Computed values

SiO₂ on Si₀.₇₅Ge₀.₂₅(001) pseudomorphic to Si, Si dangling bond (backed by two Si and one Ge, a model of the Pb1 centre) near the interface, 1.0 Å into the Si0.75Ge0.25 from interface 1, total charge -1, reaction: Si-H + H in a bond of the channel → bare Si + H2
functional: r2SCAN meta-GGA
remark: one path at one site in one model; the bonds that change differ from those named; the reactants have a lower arrangement; the same calculation in HSE06 missed its lab check
energy of the initial state relative to the neutral dangling bond alone, H2 in the gas and an electron at the conduction edge of Si0.75Ge0.25: -0.01 eV